Computed values

stibnite Sb2S3 [Pnma], Sn on S's site, on the 4c site with 3 Sb neighbours at a mean 2.75 Å, with the pure elements as reservoirs; r2SCAN+rVV10 with HSE06 band edges (remark: not checked against measurements); formation energy with Fermi level in mid gap 1.56 eV; most stable charge with Fermi level in mid gap 0.00 e
gas-phase ligand exchange between WH3Br2 and AlH3 to form WH4Br and AlH2Br; collision-limit rate theory on r2SCAN-D4//ωB97X-D3(BJ) (remark: not checked against measurements; no saddle was found, and the real rate may be far lower; the pair may be trapped as a complex; strong spin-orbit coupling is left out); log10 of an upper bound on the rate constant in cm³ molecule⁻¹ s⁻¹ (100 °C, high-pressure limit) -9.4; log10 of an upper bound on the rate constant in cm³ molecule⁻¹ s⁻¹ (200 °C, high-pressure limit) -9.3; log10 of an upper bound on the rate constant in cm³ molecule⁻¹ s⁻¹ (300 °C, high-pressure limit) -9.3; log10 of an upper bound on the rate constant in cm³ molecule⁻¹ s⁻¹ (400 °C, high-pressure limit) -9.3
anatase TiO2 [I41/amd], nitrogen substituting for oxygen (N_O), spin-polarized, total moment 2 μB at charge state +3 and 1 μB at charge state +2, not the lowest-energy structure but a metastable one at charge state +3; HISS (remark: one charge is never the lowest (negative U); a lower electronic state was found; the host also self-traps holes; such values missed their lab check); vertical photoionization energy (hole release from charge +3) 3.66 eV
Sb segregant at the coincidence interface between Mo(110) and β-Si3N4(0001), one solute per 1.05 nm² of interface, lattice-matched at 15:2 surface cells with a 19.5° twist, mismatch strain of 3.6% and 1.5% taken up by Si3N4; RPBE (remark: not checked against measurements; an idealized interface, with no sites tried inside the Si3N4); segregation energy from a substitutional site in bulk Mo (negative if bound) (most stable site) -1.41 eV
interstitial F beneath the Ni-terminated (100) surface of δ-Ni2Si, axes b < a < c, 1.9 F atoms/nm², most stable site up to 2.15 Å deep; rev-vdW-DF2; vibrational frequency of F in the fixed host (lowest of three modes) 200 cm⁻¹; vibrational frequency of F in the fixed host (middle of three modes) 236 cm⁻¹; vibrational frequency of F in the fixed host (highest of three modes) 339 cm⁻¹
In2O3 in the amorphous state, O atom (bonded to 4 In; 2.81 Å from the defect) at interstitial H (charge -1; as a hydroxyl; nearest metals In at 2.5 Å, In at 2.6 Å, In at 2.8 Å, In at 2.8 Å and In at 3.0 Å); LAK on r2SCAN geometries (remark: such values missed their lab check; a learned potential made the glass; it may ionize in a larger cell; metals trap two of the electrons, and in HSE06 such forms are almost never as stable as charge +1; includes a lasting rearrangement of the glass); quadrupole coupling C_Q of ¹⁷O 1.47 MHz
hydroxylated alpha-phase Al2O3 (0001) with 15.3 × 10¹⁴ bridging OH groups per cm², N atom (in a molecule with no bond to the surface; bonded to H and 2 Si; donating an H bond to O) of intact adsorbed SiMe3(NHSiMe3), adsorbate coverage of 0.73 per nm²; HSE06 ΔSCF on r2SCAN+rVV10 geometries (remark: not checked against measurements); core-level N 1s binding-energy shift (relative to N bonded to H and 2 Si in gaseous SiMe3(NHSiMe3)) -1.13 eV
hydroxylated β-phase Ga2O3(010) surface, with terminal and bridging OH densities of 5.8 and 5.8 nm⁻², reaction O-H* + SiCl4 → O-SiCl3* + HCl (first ligand exchange), cell area 1.37 nm²; RPBE//r2SCAN+rVV10 (remark: r2SCAN+rVV10 missed its lab check on barriers; a higher saddle may lie on the way; other bonds change too); activation barrier (largest rise from a minimum to a saddle) 0.26 eV; overall barrier (largest rise from any state to a later one, desorption included) 1.14 eV